First-principles data

Hf5Na2N6 (R-3m) / r2SCAN meta-GGA / net magnetization 0.0 μB/atom
AlMo2Si (Cmcm) / r2SCAN meta-GGA / net magnetization 0.0 μB/atom
Ti23CrO48 (Cm) / r2SCAN meta-GGA (remark: the magnetic order is undecided) / net magnetization 0.0 μB/atom
ZnHgMg30Se31 (Cm) / r2SCAN+rVV10 / net magnetization 0.0 μB/atom
Mn2FeRh4Sb (Pmmn) / r2SCAN meta-GGA / net magnetization 1.7 μB/atom
Ba2CBi (I-42d) / r2SCAN+rVV10 / net magnetization 0.0 μB/atom
SnIn2Ni2 (P-3m1) / r2SCAN meta-GGA / net magnetization 0.0 μB/atom
Zn2Cu6Os7Ru2NiH2 (P3m1) / r2SCAN meta-GGA / net magnetization 0.0 μB/atom
tetragonal CsN3 / r2SCAN+rVV10 / net magnetization 0.0 μB/atom
InSc3O6 (Pcca) / HSE06 hybrid DFT / net magnetization 0.0 μB/atom
NbInBO3N (P3) / r2SCAN meta-GGA / net magnetization 0.0 μB/atom
Ba4Mn4VO3(PO4)(P2O7)3 (P1) / r2SCAN+U (remark: the magnetic order is undecided) / net magnetization 0.0 μB/atom
Al9Ir2La (I41/amd) / r2SCAN meta-GGA / net magnetization 0.0 μB/atom
RbPb2I4Br (P21/c) / vdW-DF3-opt2 / net magnetization 0.0 μB/atom
CuS (P-3m1) / r2SCAN meta-GGA / net magnetization 0.0 μB/atom
AlCaLiN2 (P21/c) / r2SCAN meta-GGA / net magnetization 0.0 μB/atom
Al2PdNi (P4/mmm) / r2SCAN meta-GGA / net magnetization 0.0 μB/atom
TaAl2S6 (P-31m) / r2SCAN+D4 / net magnetization 0.0 μB/atom
Hg36O38 (C2) / HSE06 hybrid DFT / net magnetization 0.0 μB/atom
ReZrSi (P-62m) / r2SCAN meta-GGA / net magnetization 0.0 μB/atom
DyICl2 (C2/m) / r2SCAN+rVV10 (remark: 4f moments left out) / net magnetization 0.0 μB/atom
Hf3Sb2 (I4/mmm) / r2SCAN meta-GGA / net magnetization 0.0 μB/atom
PmCsO2 (P63/mmc) / r2SCAN meta-GGA (remark: 4f moments left out) / net magnetization 0.0 μB/atom
Ba2SiTe4 (P21/m) / r2SCAN+rVV10 / net magnetization 0.0 μB/atom